Calculated properties

Q: What does band alignment in G0W0 (on r²SCAN's bands) give for a Hg₃CdSn₄(BO₃)₈(101̄1) slab [R3̄] (remark: about 1.4 eV less on a face of like energy)?
A: The G0W0 ionization potential is 9.10 eV and the E_vac − E_CBM (G0W0, most stable face) is 4.63 eV.